First-principles data

[ωB97M-V//ωB97X-D3(BJ)] the gas-phase dissociative ionization e⁻ + MoH6 → MoH5⁺ (rearranged) + H + 2 e⁻ (remark: not checked against measurements): thermochemical threshold energy at 0 K = 9.91 eV
[r2SCAN-D4//ωB97X-D3(BJ)] gas-phase dissociative electron attachment e⁻ + B(CH2Ph)Cl2 → B(CH2Ph)Cl⁻ + Cl (remark: not checked against measurements): thermochemical threshold energy at 0 K = 4.45 eV
[PBE0-D3(BJ)//ωB97X-D3(BJ)] dissociative electron attachment to gas-phase HfCl2(OH)2 yielding Cl⁻ and HfCl(OH)2 (remark: not checked against measurements): thermochemical threshold energy at 0 K = 1.74 eV
[PBE0-D3(BJ)//ωB97X-D3(BJ)] gas-phase dissociative electron attachment e⁻ + GeCl3(NEt2) → GeCl3 + NEt2⁻ (remark: not checked against measurements): thermochemical threshold energy at 0 K = 2.30 eV
[CCSD(T)//ωB97X-D3(BJ)] dissociative electron attachment to gas-phase CoCl2(AsH3) producing CoCl2⁻ and AsH3 (remark: not checked against measurements): thermochemical threshold energy at 0 K = -1.96 eV
[r2SCAN-D4//ωB97X-D3(BJ)] gas-phase EI fragmentation In(SH) + e⁻ → [SH]⁺ + In + 2e⁻ (remark: not checked against measurements): thermochemical threshold energy at 0 K = 13.57 eV
[ωB97M-V//ωB97X-D3(BJ)] gas-phase dissociative electron attachment e⁻ + Me2O → CH2OMe⁻ (rearranged) + H, parent molecule: dimethyl ether (remark: not checked against measurements): thermochemical threshold energy at 0 K = 2.28 eV
[CCSD(T)//ωB97X-D3(BJ)] gas-phase dissociative ionization e⁻ + TMDSO → CH3SiHOSiH(CH3)2⁺ (rearranged) + CH3 + 2 e⁻, parent molecule: 1,1,3,3-tetramethyldisiloxane (remark: not checked against measurements): thermochemical threshold energy at 0 K = 10.18 eV
[CCSD(T)//ωB97X-D3(BJ)] gas-phase dissociative ionization e⁻ + InMe(SiH3) → InMe⁺ + SiH3 + 2 e⁻ (remark: not checked against measurements): thermochemical threshold energy at 0 K = 8.44 eV
[ωB97M-V//ωB97X-D3(BJ)] Cl⁻ + In(OH)⁺ ion-pair channel of gas-phase InCl(OH) under electron impact (remark: not checked against measurements): thermochemical threshold energy at 0 K = 7.52 eV
[PBE0-D3(BJ)//ωB97X-D3(BJ)] gas-phase dissociative ionization e⁻ + SiH3(NEtMe) → SiH3⁺ + NEtMe + 2 e⁻ (remark: not checked against measurements): thermochemical threshold energy at 0 K = 11.79 eV
[r2SCAN-D4//ωB97X-D3(BJ)] the gas-phase dissociative electron attachment e⁻ + MoCp2F → MoCp2⁻ + F (remark: not checked against measurements): thermochemical threshold energy at 0 K = 4.11 eV
[B2GP-PLYP-D3(BJ)//ωB97X-D3(BJ)] e + Lu(OH) → Lu+ + OH- + e (ion-pair production, gas phase) (remark: not checked against measurements): thermochemical threshold energy at 0 K = 9.52 eV
[r2SCAN-D4//ωB97X-D3(BJ)] gas-phase ion-pair formation e⁻ + Al(C5Me5)Me → AlMe⁺ + C5Me5⁻ + e⁻ (remark: not checked against measurements): thermochemical threshold energy at 0 K = 8.43 eV
[PBE0-D3(BJ)//ωB97X-D3(BJ)] gas-phase dissociative electron attachment e⁻ + GaMe3(NH3) → GaMe3⁻ + NH3 (remark: not checked against measurements): thermochemical threshold energy at 0 K = 0.79 eV
[ωB97M-V//ωB97X-D3(BJ)] gas-phase dissociative electron attachment e⁻ + 2-C4F8 → CF3CFCCF3 + F⁻, parent molecule: (E)-octafluoro-2-butene (remark: not checked against measurements): thermochemical threshold energy at 0 K = 1.79 eV